Q: What does r2SCAN meta-GGA give for an O atom (bonded to 1 In, 1 Ga and 1 Zn; to 1 In, 1 Ga and 2 Zn without the defect; 3.94 Å from the defect) at an O vacancy holding one H (charge -1; as H on metal; the missing O was bonded to 2 In and 1 Ga; nearest metals Ga at 1.8 Å, In at 2.2 Å, In at 2.5 Å, Ga at 3.2 Å and In at 3.5 Å) in low-density amorphous InGaZnO₄ (5.24 g/cm³) (remark: not checked against measurements; a learned potential made the glass; metals trap two of the electrons, and in HSE06 such forms are almost never as stable as charge +1; includes a lasting rearrangement of the glass; without the cell's charged background, about 0.2 eV higher per unit of positive charge; with the core hole its sign may differ)?
A: The O 1s binding energy shift without final-state effects, relative to the O average in the defect-free film is -0.58 eV and the defect-induced initial-state shift in the O 1s binding energy of the same atom is -0.43 eV.